DFT results

PBEsol ΔSCF on HSE06 geometries gives a Ga atom (bonded to 4 N at 1.92 to 1.95 Å; 1.4 Å into the Al0.25Ga0.75N from the interface at the N face (000-1) of Al0.25Ga0.75N) in a stack of Al₀.₂₅Ga₀.₇₅N/SiO₂ heterostructure formed on the polar surfaces of Al₀.₂₅Ga₀.₇₅N (remark: atoms' shifts narrowly missed their lab check; one small model of the interface) a Ga 2p binding energy shift relative to the average inside the Al₀.₂₅Ga₀.₇₅N layer of 0.31 eV, an initial-state Ga 2p CLS (vs. Al₀.₂₅Ga₀.₇₅N interior average) of 0.15 eV and a final-state (relaxation) component of the Ga 2p chemical shift referenced to the mean peak position inside the Al₀.₂₅Ga₀.₇₅N of 0.16 eV.